When Ca4ZrTi3Si4O20 (P-1) is calculated with DD-r2SCANH with spin-orbit coupling, the theoretical energy gap is 6.06 eV.